Simulation summary

At the DFT-r2SCAN level, Al1 Pd4 Sc2 Y1 (R-3m) shows an electronic density of states at the Fermi level N(EF) of 0.56 per eV per atom.
According to DFT-r2SCAN, In1 O6 Sr2 Ta1 (C2/m) has an In quadrupolar coupling constant CQ (absolute value) of 23.8 MHz, a highest In NQR frequency of 3.89 MHz, a tantalum electric field gradient (Vzz) of 3.06 ×10²¹ V/m², an EFG asymmetry parameter η at the Ta site of 0.82, a Ta quadrupolar coupling constant CQ (absolute value) of 234 MHz and a highest Ta NQR frequency of 46.6 MHz.
According to DFT-r2SCAN, Co2 Ge2 Zr1 (I4/mmm) has an electronic density of states at the Fermi level N(EF) of 0.48 per eV per atom.
At the r²SCAN+U shifted to the HSE06 gap level, Cs2CrCl5·4H2O (C2/c) shows an index of refraction at 26° to the a-axis for a wavelength of 589 nm of 1.57, a refractive index n along [010] at λ = 589 nm of 1.59 and a n at 589 nm along the indicatrix axis 55° from the crystallographic c axis of 1.68.